First-principles data

formula; space group; system; measured; theory; result
Cd5S3Se2; R3m; -; -; r2SCAN meta-GGA; "theoretical density 5.069 g/cm³; average nearest-neighbor distance ⟨dNN⟩ 2.574 Å; cell length a 4.229 Å; unit-cell parameter c 51.78 Å; ⟨d⟩ from the Cd site to its 4 NNs 2.591 Å"
rubidium gold oxide (RbAuO2); C2/m; -; RbAuO2 (KCuO2 type, Cmcm): density = 6.2 g/cm³ (X-ray diffraction); HSE06 hybrid DFT; "theoretical density 6.947 g/cm³; average nearest-neighbor distance ⟨dNN⟩ 2.229 Å; cell length a 8.167 Å; b-axis lattice constant 3.087 Å; unit-cell parameter c 7.112 Å; lattice parameter β (conventional cell) 123.0 °"
GaAl3SbAs3; P3m1; -; -; r2SCAN meta-GGA; "theoretical density 4.223 g/cm³; average nearest-neighbor distance ⟨dNN⟩ 2.486 Å; cell length a 4.089 Å; unit-cell parameter c 13.50 Å; ⟨d⟩ from the Sb site to its 4 NNs 2.603 Å"
intermetallic AgCuAl; Ama2; -; -; r2SCAN meta-GGA; "theoretical density 7.640 g/cm³; average nearest-neighbor distance ⟨dNN⟩ 2.595 Å; cell length a 4.393 Å; b-axis lattice constant 4.565 Å; unit-cell parameter c 8.602 Å; ⟨d⟩ from the Ag site to its 12 NNs 2.769 Å"
MgHg3STe3; Amm2; -; -; r2SCAN meta-GGA; "theoretical density 6.638 g/cm³; average nearest-neighbor distance ⟨dNN⟩ 2.684 Å; cell length a 4.533 Å; b-axis lattice constant 9.034 Å; unit-cell parameter c 12.72 Å; ⟨d⟩ from the Hg site to its 4 NNs 2.773 Å"
intermetallic AuZn; Pmma; -; -; DFT (PBEsol); "theoretical density 14.22 g/cm³; average nearest-neighbor distance ⟨dNN⟩ 2.708 Å; cell length a 4.463 Å; b-axis lattice constant 3.074 Å; unit-cell parameter c 4.466 Å; ⟨d⟩ from the Zn site to its 12 NNs 2.835 Å"
SrGa2SiN4; I-42m; -; -; r2SCAN meta-GGA; "theoretical density 5.308 g/cm³; average nearest-neighbor distance ⟨dNN⟩ 1.902 Å; cell length a 5.095 Å; unit-cell parameter c 7.502 Å; ⟨d⟩ from the Sr site to its 4 NNs 2.445 Å"
In2H2IBr3; P3m1; -; -; r2SCAN+D3(BJ); "theoretical density 5.628 g/cm³; average nearest-neighbor distance ⟨dNN⟩ 2.545 Å; cell length a 3.709 Å; unit-cell parameter c 14.82 Å; ⟨d⟩ from the In site to its 3 NNs 2.142 Å"
chalcopyrite zinc germanium diarsenide; -; -; density = 5.32 g/cm³ (chalcopyrite), a = 5.671, c = 11.153 Å (chalcopyrite, 298 K); r2SCAN meta-GGA; "theoretical density 5.297 g/cm³; average nearest-neighbor distance ⟨dNN⟩ 2.446 Å; cell length a 5.675 Å; unit-cell parameter c 11.21 Å; ⟨d⟩ from the As site to its 4 NNs 2.447 Å"
Ni2CrS4; I-42m; -; -; r2SCAN+rVV10; "theoretical density 3.885 g/cm³; average nearest-neighbor distance ⟨dNN⟩ 2.135 Å; cell length a 5.153 Å; unit-cell parameter c 9.582 Å; average distance from Ni to its 4 nearest neighbors 2.182 Å"
Na2SrGeCl6; R3; -; -; r2SCAN meta-GGA; "theoretical density 2.579 g/cm³; average nearest-neighbor distance ⟨dNN⟩ 2.717 Å; cell length a 7.056 Å; unit-cell parameter c 18.77 Å; ⟨d⟩ from the Na site to its 6 NNs 2.810 Å"
TiS2; Pca21; -; TiS2 (hexagonal, P-3m1): density = 3.22 g/cm³; r2SCAN meta-GGA; "theoretical density 3.556 g/cm³; average nearest-neighbor distance ⟨dNN⟩ 2.369 Å; cell length a 6.070 Å; b-axis lattice constant 5.863 Å; unit-cell parameter c 5.878 Å; ⟨d⟩ from the Ti site to its 7 NNs 2.506 Å"
Sc6BiSbPS3; C2; -; -; r2SCAN meta-GGA; "theoretical density 4.870 g/cm³; average nearest-neighbor distance ⟨dNN⟩ 2.662 Å; cell length a 6.749 Å; b-axis lattice constant 11.65 Å; unit-cell parameter c 6.704 Å; lattice parameter β (conventional cell) 109.7 °"
cubic calcium difluoride; -; -1.5% uniaxial strain along [110]; unstrained CaF2 (Fm-3m): density = 3.19 g/cm³ (298 K, Eu-activated); r2SCAN meta-GGA; "theoretical density 3.241 g/cm³; average nearest-neighbor distance ⟨dNN⟩ 2.339 Å; min. Ca–1NN distance 2.339 Å; longest center-to-vertex distance in the Ca coordination polyhedron 2.363 Å; average transverse strain 0.475 %"
bismuth scandium telluride (BiSc3Te6); R3m; -; -; r2SCAN+rVV10; "theoretical density 5.891 g/cm³; average nearest-neighbor distance ⟨dNN⟩ 2.916 Å; cell length a 4.189 Å; unit-cell parameter c 61.75 Å; ⟨d⟩ from the Sc site to its 6 NNs 2.950 Å"
Ti2Sn3C5; P3m1; -; -; r2SCAN meta-GGA; "theoretical density 5.782 g/cm³; average nearest-neighbor distance ⟨dNN⟩ 2.095 Å; cell length a 3.547 Å; unit-cell parameter c 13.49 Å; ⟨d⟩ from the Sn site to its 4 NNs 2.179 Å"